Simulation summary

orthorhombic La6RuZn2 (Amm2) by r2SCAN => width of the photon-energy range with hyperbolic dispersion 0.00 eV, average interband contribution to Im(ε) in the 800–2500 nm range 59
tetragonal MgPdIn5 (P4/mmm) by r2SCAN => width of the photon-energy range with hyperbolic dispersion 0.00 eV, average interband contribution to Im(ε) in the 800–2500 nm range 68
tetragonal PrRhGe3 (I4mm) by r2SCAN => width of the photon-energy range with hyperbolic dispersion 0.00 eV, average interband contribution to Im(ε) in the 800–2500 nm range 29
tetragonal LaSc5Ir4 (P4/mmm) by r2SCAN => width of the photon-energy range with hyperbolic dispersion 0.00 eV, average interband contribution to Im(ε) in the 800–2500 nm range 60
orthorhombic YScNiCu (Amm2) by r2SCAN => width of the photon-energy range with hyperbolic dispersion 0.00 eV, average interband contribution to Im(ε) in the 800–2500 nm range 39
orthorhombic ScZrRu (Ima2) by r2SCAN => width of the photon-energy range with hyperbolic dispersion 0.00 eV, average interband contribution to Im(ε) in the 800–2500 nm range 42
hexagonal CaY2Mg6 (P6/mmm) by r2SCAN => width of the photon-energy range with hyperbolic dispersion 0.00 eV, average interband contribution to Im(ε) in the 800–2500 nm range 37
rhombohedral ordered AuIn0.5Al0.5 (R-3m) by r2SCAN => width of the photon-energy range with hyperbolic dispersion 0.00 eV, average interband contribution to Im(ε) in the 800–2500 nm range 48
monoclinic BaPt2Sn2 (C2/m) by r2SCAN => width of the photon-energy range with hyperbolic dispersion 0.00 eV, average interband contribution to Im(ε) in the 800–2500 nm range 29
orthorhombic Sr2Cu9Al (Cmmm) by r2SCAN => width of the photon-energy range with hyperbolic dispersion 0.00 eV, average interband contribution to Im(ε) in the 800–2500 nm range 33
hexagonal BaAg2Zn3 (P6/mmm) by r2SCAN => width of the photon-energy range with hyperbolic dispersion 0.00 eV, average interband contribution to Im(ε) in the 800–2500 nm range 36
tetragonal NbNi15Si4 (P4/mmm) by r2SCAN => width of the photon-energy range with hyperbolic dispersion 0.00 eV, average interband contribution to Im(ε) in the 800–2500 nm range 52
monoclinic Ag4Al7 (Cm) by r2SCAN => width of the photon-energy range with hyperbolic dispersion 0.00 eV, average interband contribution to Im(ε) in the 800–2500 nm range 69
monoclinic Au2Zn8Ga (C2/m) by r2SCAN => width of the photon-energy range with hyperbolic dispersion 0.00 eV, average interband contribution to Im(ε) in the 800–2500 nm range 68
hexagonal ordered Mg0.5Zn4.5Cu (P6/mmm) by r2SCAN => width of the photon-energy range with hyperbolic dispersion 0.00 eV, average interband contribution to Im(ε) in the 800–2500 nm range 43
La2AuGaAl6 (P4mm) by r2SCAN => width of the photon-energy range with hyperbolic dispersion 0.00 eV, average interband contribution to Im(ε) in the 800–2500 nm range 50